Simulation summary

1. monoclinic BaZr(AsO4)2 in C2/m: DFT-r2SCAN stiffness matrix element C46 -13.3 GPa
2. hexagonal CaGa2 in P63/mmc: DFT-r2SCAN absorption cross section per unit volume of a small sphere in water from 400 to 700 nm 9.2 μm²/μm³, absorption cross section per unit volume of a small sphere in water from 700 to 1350 nm 1.2 μm²/μm³